DFT results

## Al2In2PAs3 in Cmmm, no. 65
HSE06 results
remark: doubtful: it includes the strain energy of another functional's geometry
enthalpy of formation: -0.11 eV atom⁻¹

## ZnCo2Y in Pmma, no. 51
r2SCAN results
enthalpy of formation: -0.27 eV atom⁻¹

## NpIn3 in Pm-3m
PBEsol results
enthalpy of formation: 0.02 eV atom⁻¹

## C10CdMn2O10 in P-1, no. 2
r2SCAN+rVV10 results
enthalpy of formation: -0.78 eV atom⁻¹

## BaSb7O9 in P4/mmm
PBEsol results
enthalpy of formation: -1.09 eV atom⁻¹

## BaSrZn2Cl8 in I-4
r2SCAN results
enthalpy of formation: -2.13 eV atom⁻¹

## Pt6Co5Mo in Immm, no. 71
SevenNet-l3i5 (machine-learned potential) results
enthalpy of formation: -0.17 eV atom⁻¹

## Pt6MnMg5 in Immm, no. 71
r2SCAN results
remark: not the ground state
enthalpy of formation: -0.88 eV atom⁻¹

## Hf2Se in P63/mmc, no. 194
r2SCAN+SOC results
enthalpy of formation: -0.93 eV atom⁻¹

## CrMn in P4/nmm, no. 129
LDA results
remark: doubtful: it includes the strain energy of another functional's geometry
enthalpy of formation: 0.04 eV atom⁻¹

## BaNa2HfSe4 in I-42m
r2SCAN results
enthalpy of formation: -1.66 eV atom⁻¹

## Co2PtNiSi2 in P-4m2
PBEsol results
enthalpy of formation: -0.46 eV atom⁻¹